Computed values

Compound; Space group; System; Method; Remark; Result
MoNi2Si3; R3m; Nb substituting for Mo, 1 in 4; r2SCAN meta-GGA; -; substitution energy -0.9 eV
MnPd2O6; P-31m; two-dimensional (2D) nanosheet, 1L; HSE12; -; me* 1.04 m_e
BaZn2GeSi; I4mm; La substituting for Ba, 1 in 5; SG4; -; substitution energy -0.3 eV
NbWSi3C5; P3m1; point defect C_Si^{×} (site 2 of 3), calculated in a cell of 40 atoms; r2SCAN meta-GGA; -; "avg. 1NN radial relaxation around the defect (+ outward, − inward) -0.174 Å; largest displacement of a host atom 0.200 Å"
Zr2IrCo; P4/mmm; -; r2SCAN meta-GGA; not the ground state; "DOS within ~0.4 eV of EF 0.574 states/eV per atom; spin polarisation near the Fermi level 33.28 %; highest spin moment of any atom 1.701 μ_B"
antifluorite Li2S; Fm-3m; (110) surface, 10.1 Å film; PBEsol+D3(BJ); -; electron affinity 2.1 eV
Hf4NbC5; R-3m; point defect P_C (site 3 of 3), 1 in every 20 substituted; HSE06 hybrid DFT; -; DOS within ~0.4 eV of EF 0.168 states/eV per atom
Ba2HgAsSb (010) surface; P21/m; 4.7-Å-thick slab; r2SCAN meta-GGA; -; "mean distance to the closest neighbouring atom 2.772 Å; film thickness (nucleus to nucleus) 2.688 Å; minimum interatomic distance 2.476 Å"